At the HISS level, the (0 1 0) surface plane of SrHOBr (C2/m, no. 12) (4.2 Å film) (remark: doubtful: it includes the strain energy of another functional's geometry) shows a γ_surf of 0.3 J/m^2.
At the HSE06 level, the (1 0 0) surface plane of CdAg2SiTe4 (I-42m, no. 121) (9.4 Å film) shows a γ_surf of 0.5 J/m^2.
According to HSE12, the (1 0 0) surface plane of W8Nb (I4/mmm, no. 139) (9.5 Å film) (remark: doubtful: it includes the strain energy of another functional's geometry) has a γ_surf of 4.7 J/m^2.
According to SevenNet-l3i5 (machine-learned potential), the (010) surface of SiGeO4 (Cmmm) (12.3 Å film) has a γ_surf of 1.0 J/m^2.
According to vdW-DF-C09, the (010) surface of YWN3 (Ama2) (7.2 Å film) (remark: doubtful: it includes the strain energy of another functional's geometry) has a γ_surf of 1.3 J/m^2.
According to MACE-MPA-0 (machine-learned potential), the (1 0 0) surface plane of Ag5Pd2La4 (P2/m, no. 10) (14.8 Å film) has a γ_surf of 0.7 J/m^2.
According to PBEsol, the (1 1 0) surface plane of Ni4PdSc5 (P4/mmm, no. 123) (8.9 Å film) has a γ_surf of 1.4 J/m^2.
At the PBEsol level, the (110) surface of Cs2Zn2STe2 (C2/m) (4.1 Å film) shows a γ_surf of 0.2 J/m^2.